| compound | space group | functional | compression modulus [GPa] |
|---|---|---|---|
| Co2PtNi | Pmmm | SevenNet-0 (machine-learned potential) | 247 |
| MgCdZnO3 | Imm2 | DFT-PBEsol | 122 |